r2SCAN+rVV10 run on FrMnAs (space group P4/nmm) finished: EFG V_zz (Fr) = 4.61 ×10²¹ V/m², Fr quadrupolar asymmetry parameter η_Q = 0.00, EFG V_zz (Mn) = 2.61 ×10²¹ V/m², Mn quadrupolar asymmetry parameter η_Q = 0.00, unsigned quadrupole coupling constant (QCC) of Mn = 20.8 MHz, highest pure quadrupole resonance frequency of manganese = 6.25 MHz
r²SCAN run on Ca2CoZnC (space group P4/mmm) finished: EFG V_zz (C) = -4.37 ×10²¹ V/m², C quadrupolar asymmetry parameter η_Q = 0.01
r²SCAN run on YScMn2Si2C (space group Cm) finished: EFG V_zz (Y) = -2.13 ×10²¹ V/m², Y quadrupolar asymmetry parameter η_Q = 0.95, EFG V_zz (Sc) = -1.46 ×10²¹ V/m², Sc quadrupolar asymmetry parameter η_Q = 0.89, unsigned quadrupole coupling constant (QCC) of Sc = 7.79 MHz, highest pure quadrupole resonance frequency of scandium = 1.53 MHz
r2SCAN+rVV10 run on AuSbS3 (space group P2_1/c) finished: EFG V_zz (Sb) = -32.0 ×10²¹ V/m², Sb quadrupolar asymmetry parameter η_Q = 0.20, unsigned quadrupole coupling constant (QCC) of Sb = 420 MHz, highest pure quadrupole resonance frequency of antimony = 125 MHz
r²SCAN run on zircon-type YVO4 finished: EFG V_zz (Y) = 4.08 ×10²¹ V/m², Y quadrupolar asymmetry parameter η_Q = 0.00, EFG V_zz (V) = -4.04 ×10²¹ V/m², V quadrupolar asymmetry parameter η_Q = 0.00, unsigned quadrupole coupling constant (QCC) of V = 5.08 MHz, highest pure quadrupole resonance frequency of vanadium = 1.09 MHz
r2SCAN+rVV10 run on K4BiPu3S8 (space group R-3m) finished: EFG V_zz (Bi) = -7.97 ×10²¹ V/m², Bi quadrupolar asymmetry parameter η_Q = 0.00, unsigned quadrupole coupling constant (QCC) of Bi = 81.3 MHz, highest pure quadrupole resonance frequency of bismuth = 13.6 MHz
r²SCAN run on Ti4Mn3Ga (space group Pmmm) finished: EFG V_zz (Ga) = 2.54 ×10²¹ V/m², Ga quadrupolar asymmetry parameter η_Q = 0.58, unsigned quadrupole coupling constant (QCC) of Ga = 10.5 MHz, highest pure quadrupole resonance frequency of gallium = 5.55 MHz
r²SCAN run on ZnSiF6 (space group R-3) finished: EFG V_zz (Zn) = -0.46 ×10²¹ V/m², Zn quadrupolar asymmetry parameter η_Q = 0.00, unsigned quadrupole coupling constant (QCC) of Zn = 1.35 MHz, highest pure quadrupole resonance frequency of zinc = 0.405 MHz, EFG V_zz (Si) = -0.099 ×10²¹ V/m², Si quadrupolar asymmetry parameter η_Q = 0.00
r²SCAN run on CaZn3Al4 (space group P4/mmm) finished: EFG V_zz (Ca) = 1.72 ×10²¹ V/m², Ca quadrupolar asymmetry parameter η_Q = 0.00, unsigned quadrupole coupling constant (QCC) of Ca = 1.70 MHz, highest pure quadrupole resonance frequency of calcium = 0.364 MHz, EFG V_zz (Al) = -0.25 ×10²¹ V/m², Al quadrupolar asymmetry parameter η_Q = 0.52
r2SCAN+rVV10 run on B18H16S2 (space group P2_1/c) finished: EFG V_zz (S) = -3.25 ×10²¹ V/m², S quadrupolar asymmetry parameter η_Q = 0.20, unsigned quadrupole coupling constant (QCC) of S = 5.46 MHz, highest pure quadrupole resonance frequency of sulfur = 2.75 MHz
r²SCAN run on NbCuIn (space group I4mm) finished: EFG V_zz (Nb) = 6.94 ×10²¹ V/m², Nb quadrupolar asymmetry parameter η_Q = 0.00, unsigned quadrupole coupling constant (QCC) of Nb = 53.7 MHz, highest pure quadrupole resonance frequency of niobium = 8.95 MHz, EFG V_zz (Cu) = -0.35 ×10²¹ V/m², Cu quadrupolar asymmetry parameter η_Q = 0.00
r²SCAN run on AgSnO(AsO4) (space group C2/c) finished: EFG V_zz (Ag) = 9.03 ×10²¹ V/m², Ag quadrupolar asymmetry parameter η_Q = 0.88, EFG V_zz (Sn) = -21.4 ×10²¹ V/m², Sn quadrupolar asymmetry parameter η_Q = 0.29, EFG V_zz (As) = -1.72 ×10²¹ V/m², As quadrupolar asymmetry parameter η_Q = 0.90
r²SCAN run on Ba3Sc2MoO9 (space group P-3m1) finished: EFG V_zz (Sc) = 0.28 ×10²¹ V/m², Sc quadrupolar asymmetry parameter η_Q = 0.00, unsigned quadrupole coupling constant (QCC) of Sc = 1.50 MHz, highest pure quadrupole resonance frequency of scandium = 0.321 MHz, EFG V_zz (Mo) = 1.04 ×10²¹ V/m², Mo quadrupolar asymmetry parameter η_Q = 0.00
r²SCAN run on NaYb2OsO6 (space group Pmn2_1) finished: EFG V_zz (Na) = -2.91 ×10²¹ V/m², Na quadrupolar asymmetry parameter η_Q = 0.44, unsigned quadrupole coupling constant (QCC) of Na = 7.33 MHz, highest pure quadrupole resonance frequency of sodium = 3.78 MHz
r2SCAN+rVV10 run on C7H9N2NaO6 (space group P-1) finished: EFG V_zz (Na) = 0.74 ×10²¹ V/m², Na quadrupolar asymmetry parameter η_Q = 0.80, unsigned quadrupole coupling constant (QCC) of Na = 1.87 MHz, highest pure quadrupole resonance frequency of sodium = 1.03 MHz
r²SCAN run on Rh2Cu2Zn3 (space group R-3m) finished: EFG V_zz (Rh) = -3.30 ×10²¹ V/m², Rh quadrupolar asymmetry parameter η_Q = 0.00, EFG V_zz (Cu) = -1.55 ×10²¹ V/m², Cu quadrupolar asymmetry parameter η_Q = 0.00, unsigned quadrupole coupling constant (QCC) of Cu = 8.23 MHz, highest pure quadrupole resonance frequency of copper = 4.11 MHz